First-principles data

Q: What does r²SCAN+rVV10 with HSE06 band edges give for BaGeO3(001) (P212121) on a SrMg2Sb2(10-11) (P-3m1) substrate?
A: The barrier height for holes going from BaGeO3 to SrMg2Sb2 is -4.54 eV and the barrier height for electrons going from SrMg2Sb2 to BaGeO3 is -0.33 eV.

Task: estimate the r²SCAN+rVV10 result for ThS2(001) (Pnma)/HgCdO2(100) (C2/m).
Answer: W_sep 0.89 J/m², minimum atom–atom distance between film and substrate 2.08 Å and interface dipole potential -0.30 eV

Q: What does r²SCAN+rVV10 give for Fddd TiSi2(010) on P63mc InN(11-20) (remark: this method failed a lab check: work of separation)?
A: The W_sep is 2.52 J/m².

Q: What does r²SCAN+rVV10 with HSE06 band edges give for BaNb2O6(010) (C2221) on a BaF2(110) (Fm-3m) substrate?
A: The barrier height for holes going from BaNb2O6 to BaF2 is 2.10 eV and the barrier height for electrons going from BaF2 to BaNb2O6 is -2.39 eV.